Simulation summary

Task: estimate the r²SCAN with HSE06 band edges result for interstitial chromium (Cr_i) in alpha-gallium sesquioxide in R-3c (remark: a lower state may be missing; less sure for a partly filled d or f shell; an unsure finite-size correction; the host's gap may be too narrow).
Answer: (+4/+3) CTL above the VBM 0.89 eV, (+4/+3) CTL below the CBM 3.75 eV, (+3/+2) CTL above the VBM 3.71 eV and (+3/+2) CTL below the CBM 0.93 eV

Q: What does r²SCAN+rVV10 + SOC give for O2 at the Se site of a free-standing CdI2-type (1T) ZrSe2 monolayer (remark: a shallow level, mostly set by the cell's size; depends on the cell's size; one charge is never the lowest in HSE06 (negative U); such values missed their lab check)?
A: The (-1/-2) CTL above the VBM is 0.40 eV, the (-1/-2) CTL below the CBM is 0.29 eV and the (-1/-2) transition level referenced to vacuum is -5.44 eV.

Task: estimate the r²SCAN with HSE06 band edges result for interstitial Mn in wurtzite AlN in P63mc (remark: a lower state may be missing; less sure for a partly filled d or f shell; an unsure finite-size correction; the host's gap may be too narrow).
Answer: (+3/+2) CTL above the VBM 0.93 eV and (+3/+2) CTL below the CBM 4.67 eV

Task: estimate the rev-vdW-DF2 result for an adatom of Na on free-standing monolayer InSe (remark: a shallow level, mostly set by the cell's size; depends on the cell's size; such values missed their lab check).
Answer: (+1/0) CTL above the VBM 1.12 eV, (+1/0) CTL below the CBM 0.35 eV and (+1/0) transition level referenced to vacuum -5.04 eV

Task: estimate the HSE result for interstitial hydrogen (H_i) in carbon in Fd-3m (N↑ − N↓ equivalent to 1 μB at q = 0 and 0 μB at q = -1).
Answer: (0/-1) CTL above the VBM 3.93 eV and (0/-1) CTL below the CBM 1.37 eV

Q: What does G0W0 from r²SCAN + r²SCAN relaxation energies give for ruthenium at the silicon position (Ru_Si) in 3C-carborundum (remark: less sure for a partly filled d or f shell; not converged with the cell's size; not checked against measurements)?
A: The (+1/0) CTL above the VBM is 1.09 eV.

Q: What does HSE give for a substitutional zinc impurity complexed with interstitial copper (Zn_Si–Cu_i) in elemental silicon-I (energetically preferred configuration in each charge state)?
A: The (0/-1) CTL above the VBM is 0.37 eV, the rate of change with pressure of ET − EV for the (0/-1) level is -5 meV/GPa and the pressure coefficient of EC − ε(0/-1) is -13 meV/GPa.

Task: estimate the r²SCAN+rVV10 with HSE06 band edges result for Rh on Sn's site in alpha-SnO in P4/nmm (remark: an unsure finite-size correction; less sure for a partly filled d or f shell; a charge may not be stable; this method missed its lab check).
Answer: (0/-1) CTL above the VBM 0.19 eV and (0/-1) CTL below the CBM 0.08 eV

Q: What does HSE give for gallium at the silicon position (Ga_Si) in beta-trisilicon tetranitride in P63/m (remark: the host's gap may be too narrow; not checked against measurements)?
A: The (0/-1) CTL above the VBM is 0.65 eV and the (0/-1) CTL below the CBM is 5.12 eV.

Task: estimate the rev-vdW-DF2 result for substitutional defect Bi_Sn in an unsupported 1T-SnS2 sheet one monolayer thick (remark: such values missed their lab check).
Answer: (+2/+1) CTL above the VBM -0.72 eV, (+2/+1) CTL below the CBM 2.21 eV, (+2/+1) transition level referenced to vacuum -7.67 eV, (+1/0) CTL above the VBM 0.05 eV, (+1/0) CTL below the CBM 1.43 eV and (+1/0) transition level referenced to vacuum -6.89 eV

Q: What does dielectric-dependent range-separated hybrid r²SCAN give for platinum substituting for molybdenum next to one hydrogen adatom in free-standing monolayer 2H-MoS2 (remark: such values missed their lab check)?
A: The (+2/+1) CTL above the VBM is -0.07 eV, the (+2/+1) CTL below the CBM is 2.82 eV, the (+2/+1) transition level referenced to vacuum is -6.73 eV, the (+1/0) CTL above the VBM is 0.99 eV, the (+1/0) CTL below the CBM is 1.76 eV and the (+1/0) transition level referenced to vacuum is -5.67 eV.

Task: estimate the r²SCAN+rVV10 result for Ga_Se in free-standing monolayer 2H-WSe2 (remark: such values missed their lab check).
Answer: (-1/-2) CTL above the VBM 2.33 eV, (-1/-2) CTL below the CBM -0.62 eV and (-1/-2) transition level referenced to vacuum -3.02 eV

Task: estimate the DD-RSH-CAM result for Ce on Ti's site in anatase TiO2 in I41/amd (remark: less sure for a partly filled d or f shell; the carriers may be the host's own; a charge may not be stable; not checked against measurements).
Answer: (+4/+3) CTL above the VBM 0.55 eV, (+4/+3) CTL below the CBM 4.11 eV, (+3/+2) CTL above the VBM 1.29 eV, (+3/+2) CTL below the CBM 3.37 eV, (+2/0) CTL above the VBM 1.60 eV and (+2/0) CTL below the CBM 3.06 eV

Q: What does G0W0 from r²SCAN + r²SCAN relaxation energies give for boron at the oxygen position (B_O) in monoclinic zirconium(IV) oxide (4e Wyckoff site with mixed coordination by zirconium (3) and oxygen (1), ⟨d⟩ = 2.21 Å over all neighbours) (remark: a charge may not be stable; the host's gap may be too narrow; not converged with the cell's size; not checked against measurements)?
A: The (0/-1) CTL above the VBM is 4.39 eV.

Task: estimate the r²SCAN+rVV10 result for substitutional defect Ge_S in an unsupported 1T-HfS2 sheet one monolayer thick (remark: a shallow level, mostly set by the cell's size; depends on the cell's size; such values missed their lab check).
Answer: (+2/+1) CTL above the VBM 1.04 eV, (+2/+1) CTL below the CBM 0.58 eV and (+2/+1) transition level referenced to vacuum -5.67 eV

Task: estimate the r²SCAN with HSE06 band edges result for carbon at the oxygen position (C_O) in ζ-diniobium pentoxide (occupying 8f with 2 Nb neighbours at an average 1.94 Å) (remark: a charge may not be stable; the host's gap is unsure).
Answer: (+1/-2) CTL above the VBM 3.26 eV and (+1/-2) CTL below the CBM 0.80 eV